{"compound": "orthorhombic Ca2Si", "system": "-3% [010] uniaxial strain, lateral dimensions fixed", "method": "DFT-r2SCAN", "calculated minimum direct energy gap [eV]": 0.656, "observed": "unstrained Ca2Si (Pnma): band gap 0.9 eV (298 K)"}
{"compound": "RbNbCl6", "system": "sheet", "method": "DFT-r2SCAN", "ionisation energy [eV]": 8.0}